GaInF₆ (space group R3̄, #148), substitutional Cd impurity at the In site (CdIn), substituted fraction x = 1/4 by optB88-vdW -> calculated widest gap in the density of states around EF 3.797 eV, calculated energy of the lowest unoccupied state relative to the highest occupied state 0.000 eV